DFT results

- Ga2 La1 O6 Y1 (No. 155): MACE-MPA-0 (machine-learned potential) (remark: without LO-TO splitting) top zone-centre optical mode 672 cm-1
- ordered InTe0.5Se0.25S0.25 (No. 156): PBE+D3(BJ) (remark: without LO-TO splitting) top zone-centre optical mode 229 cm-1